At the rev-vdW-DF2 level, an ordered monolayer of the carboxylic acid C3H6O2 (R-COOH → RCOO* + ½ H2, R = ethyl) on bare Ni(111) (3.85 molecules per nm², 1 per cell) shows an average number of molecule–surface bonds of 2 per molecule and a mean d(O_mol–Ni_surf) of 1.94 Å.
According to r²SCAN, hydrogen interstitial defect in amorphous In-Al-Zn oxide of metal composition In:Al:Zn = 3:1:2 (q = -1, O–H group with O–In = 2.13, 2.14 Å and H···O = 1.72 Å to the next O) (remark: a learned potential made the glass; this method's wavenumbers just missed their lab check) has a harmonic O-H stretching frequency of 3245 cm-1, a r(O–H) of 0.986 Å and a Bader atomic charge of H of 0.61 e.
At the HSE06 on r2SCAN+rVV10 geometries level, zinc blende GaN with Zn on 25% of the cation sites and W on 8.33% of the cation sites (stress-free, one quasi-random Ga32Zn12W4N48 cell) (remark: not checked against measurements) shows an E_VBM − E_VBM(wurtzite), aligned at the anions of -0.49 eV and a conduction band minimum relative to that of the wurtzite phase, anion-aligned of 0.23 eV.
According to rev-vdW-DF2, an ordered monolayer of the thiol C6H6S (R-SH → RS* + H*, R = phenyl, H* on a surface anion) on pristine (010) surface of β-Ga2O3 (remark: not checked against measurements; the uncoated surface has a lower, rebuilt form; a small difference, which magnifies errors) has a reaction energy per additional molecule as coverage goes from 1.46 to 2.91 nm⁻² (negative if favourable) of -2.1 eV and a reaction energy per additional molecule as coverage goes from 2.91 to 4.37 nm⁻² (negative if favourable) of -1.5 eV.